formula & symmetry & system & functional & computed band gap E$_{g}$ [eV] \\
\hline
AsCoV & - & thin (110)-oriented layer, around 8 Å in thickness, indices relative to the ordered structure's axes, outermost Co exchanged for Ir & HSE & 0.58 \\
CrAlSe3 & P21/m & - & PBEsol+DMFT & 1.15 \\
tetragonal CuTa (100) & P4/nmm, No. 129 & 11.1 Å thick film & HSE03 & 0.00 \\
Bi$_{4}$Sc$_{5}$Se & - & thin (001)-oriented layer, around 15 Å in thickness, indices relative to the ordered structure's axes, outermost Bi exchanged for As & LDA & 0.00 \\
tetragonal AgTi$_{2}$ & I4/mmm, No. 139 & - & HSE & 0.00 \\
Hf2PtGe2 & C2/m & (010) surface, 4.0 Å film & r²SCAN & 0.00 \\
tetragonal AsCd$_{4}$ISe$_{2}$ & I$\bar{4}$2m, No. 121 & - & HISS & 1.54 \\
Y5Ag & P4/mmm & (110) surface, 10.0 Å film & HISS & 0.00 \\